Simulation summary

When the reaction CH3CH2I* → CH3CHI* + H* on Ru(0001) precovered with 1.3 cod per nm² (1.59 nm² cell, cod: 1,5-cyclooctadiene) is calculated with r2SCAN+rVV10//rev-vdW-DF2 (remark: the same calculation in rev-vdW-DF2 missed its lab check on clean surfaces' barriers; a lower path, on which other bonds change too, may exist; a reactant or product has no intact minimum; the clean surface's cell may differ in width; the clean surface's value is doubtful; further bonds break past the saddle), the change in transition-state energy from the clean surface, with both energies relative to the gas is 1.02 eV.
We ran RPBE//rev-vdW-DF2 on the reaction CH3CH2I* → C2H5* + I* on Rh(111) precovered with 1.9 acac per nm² (1.57 nm² cell, acac: acetylacetonate) (remark: the clean surface's cell may differ in width) and found that its change in transition-state energy from the clean surface, with both energies relative to the gas is 0.66 eV.
We ran rev-vdW-DF2 on HCOOH* → COOH* + H* on acac-precovered Ir(111) (1.9 acac/nm²) (1.61 nm² cell, acac: acetylacetonate) (remark: this method missed its lab check on clean surfaces' barriers; the clean surface's cell may differ in width) and found that its change in transition-state energy from the clean surface, with both energies relative to the gas is -0.20 eV.
We ran rev-vdW-DF2 on MoF6* + B* → MoF5* + BF* on Mo(321) (16.2 B/nm² precoverage) (lateral cell area: 1.11 nm²) (remark: this method missed its lab check on clean surfaces' barriers; the search may have missed a lower arrangement of the layer; the clean surface's value is doubtful; it binds differently on the clean surface) and found that its change in transition-state energy from the clean surface, with both energies relative to the gas is 1.77 eV.